Calculated properties

We ran DFT-PBEsol on orthorhombic Ni3Ag3Sn2 (Pmm2) and found that its E_f is 0.02 eV atom⁻¹.
When monoclinic Pt3PdGe2Si2 (Pm) is calculated with SCAN (remark: doubtful: it includes the strain energy of another functional's geometry), the E_f is -0.68 eV atom⁻¹.
We ran PBE+U on hexagonal Eu3Ga2Al3 (P6_3/mmc) and found that its E_f is -0.41 eV atom⁻¹.
We ran PET-MAD-S 1.6 (machine-learned potential) on monoclinic Sn2Ge2STe3 (Cm) and found that its E_f is -0.18 eV atom⁻¹.
When hexagonal HfTaN2 (P-6m2) is calculated with SevenNet-0 (machine-learned potential), the E_f is -1.43 eV atom⁻¹.
We ran SevenNet-l3i5 (machine-learned potential) on tetragonal LuYAl2O6 (I-42m) and found that its E_f is -3.27 eV atom⁻¹.
We ran DFT (LDA) on monoclinic NaCrO2 (C2/m) (remark: doubtful: it includes the strain energy of another functional's geometry) and found that its E_f is -2.16 eV atom⁻¹. In experiments on NaCrO2 (hexagonal, R-3m), the formation enthalpy is -876.5 kJ/mol (298 K).
We ran DFT-PBEsol on Mo3HfS8 (P-6m2) (remark: doubtful: it includes the strain energy of another functional's geometry) and found that its E_f is -1.03 eV atom⁻¹.
We ran DFT-PBE on Cr23C6-type Ni20Al3B6 and found that its E_f is -0.40 eV atom⁻¹.
We ran MACE-MPA-0 (machine-learned potential) on antiperovskite Fe3AlC and found that its E_f is -0.16 eV atom⁻¹.
We ran DFT (r2SCAN) on orthorhombic Al3NPAs (Imm2) and found that its E_f is -0.73 eV atom⁻¹.
We ran revPBE+D3(BJ) on rhombohedral ordered Mg0.5Hg0.5S (R3m) and found that its E_f is -0.87 eV atom⁻¹.
We ran PBE+U on orthorhombic FeAs2O6 (Pmna) and found that its E_f is -1.59 eV atom⁻¹.
We ran SevenNet-0 (machine-learned potential) on tetragonal Th2Zn (I4/mcm) and found that its E_f is -0.16 eV atom⁻¹.
We ran DFT-PBE on CdHgTe2 (P-4m2) and found that its E_f is -0.32 eV atom⁻¹.
When hexagonal Ca3BPO3 (P6_3/mmc) is calculated with DFT-PBE, the E_f is -2.36 eV atom⁻¹.